{"compound": "MnPt2Ni8", "space_group": "C2/m, monoclinic", "method": "HSE06", "remark": "doubtful: it includes the strain energy of another functional's geometry", "enthalpy of formation [eV/atom]": -0.19}
{"compound": "V8Cr", "space_group": "I4/mmm, tetragonal", "method": "PET-OMat-S (machine-learned potential)", "enthalpy of formation [eV/atom]": -0.02}
{"compound": "La2Zn5Al3", "space_group": "P-4m2", "method": "PBEsol", "enthalpy of formation [eV/atom]": -0.37}
{"compound": "Ni2GeSi", "space_group": "P21, monoclinic", "method": "vdW-DF", "remark": "doubtful: it relaxed to a cell whose proportions differ from the given one's by over 8%", "enthalpy of formation [eV/atom]": -0.09}
{"compound": "Ca3N2", "space_group": "P63/mmc, hexagonal", "lab value": "Ca3N2 (Ia-3): formation enthalpy = -431 kJ/mol (single crystal, 298 K)", "method": "PBEsol", "enthalpy of formation [eV/atom]": -0.82}
{"compound": "BaMoS4", "space_group": "I41/a", "method": "PBEsol", "enthalpy of formation [eV/atom]": -0.99}
{"compound": "Au3SiTe4", "space_group": "I-42m", "method": "HSE06", "remark": "doubtful: it includes the strain energy of another functional's geometry", "enthalpy of formation [eV/atom]": -0.07}
{"compound": "PuGa3", "space_group": "Pm-3m, cubic", "method": "r2SCAN", "enthalpy of formation [eV/atom]": -0.48}
{"compound": "Ag3Mn3VTe8", "space_group": "R-3m, rhombohedral", "method": "LDA", "remark": "doubtful: it includes the strain energy of another functional's geometry", "enthalpy of formation [eV/atom]": 0.04}
{"compound": "Pd3Al", "space_group": "I4/mmm, tetragonal", "method": "BLYP", "remark": "doubtful: it includes the strain energy of another functional's geometry", "enthalpy of formation [eV/atom]": -0.57}
{"compound": "TiTe2", "space_group": "P63mc, hexagonal", "lab value": "TiTe2 (P-3m1): formation enthalpy = -50.9 kcal/mol", "method": "MS-B86bl", "remark": "doubtful: it includes the strain energy of another functional's geometry", "enthalpy of formation [eV/atom]": -0.73}
{"compound": "Mo2NbTe6", "space_group": "C2/m", "method": "rev-vdW-DF2", "enthalpy of formation [eV/atom]": -0.23}
{"compound": "CsRbO2", "space_group": "C2/c", "method": "LDA", "remark": "doubtful: it includes the strain energy of another functional's geometry", "enthalpy of formation [eV/atom]": -1.43}
{"compound": "1T-Lu2CCl2", "space_group": "P-3m1", "method": "HSE06+D3(BJ)", "enthalpy of formation [eV/atom]": -1.81}
{"compound": "Sc2ZrPd", "space_group": "P4/mmm", "method": "HSE06", "enthalpy of formation [eV/atom]": -0.50}
{"compound": "Zn2La3YO8", "space_group": "Amm2, orthorhombic", "method": "WC", "remark": "doubtful: it includes the strain energy of another functional's geometry", "enthalpy of formation [eV/atom]": -3.01}
{"compound": "InAl3BAs5", "space_group": "Cm, monoclinic", "method": "HSE06", "enthalpy of formation [eV/atom]": -0.36}
{"compound": "Mn5Au7", "space_group": "C2/m, monoclinic", "method": "TM", "remark": "doubtful: it includes the strain energy of another functional's geometry", "enthalpy of formation [eV/atom]": -0.02}
{"compound": "Ga2NP", "space_group": "Pmma, orthorhombic", "method": "SCAN", "remark": "doubtful: it includes the strain energy of another functional's geometry", "enthalpy of formation [eV/atom]": -0.04}
{"compound": "MnNi14Sn", "space_group": "P4/mmm, tetragonal", "method": "r2SCAN", "enthalpy of formation [eV/atom]": -0.05}
{"compound": "Zr2S3Se", "space_group": "Cm", "method": "vdW-DF-C09", "remark": "doubtful", "enthalpy of formation [eV/atom]": -1.54}
{"compound": "WSn3S2Se6", "space_group": "P2/m, monoclinic", "method": "r²SCAN+rVV10", "enthalpy of formation [eV/atom]": -0.40}
{"compound": "Hf2TaVCr8", "space_group": "P-4m2, tetragonal", "method": "r2SCAN", "enthalpy of formation [eV/atom]": 0.12}
{"compound": "GeSb2Se4", "space_group": "I-4m2, tetragonal", "method": "optB88-vdW", "enthalpy of formation [eV/atom]": -0.13}